Cu3TeS3Cl (R3m), +3% biaxial strain in the (0001) plane
functional: DFT-PBEsol
remark: doubtful
relative permittivity ε_r (electronic contribution, averaged over directions): 11.51
static refractive index n(0) averaged over directions: 3.393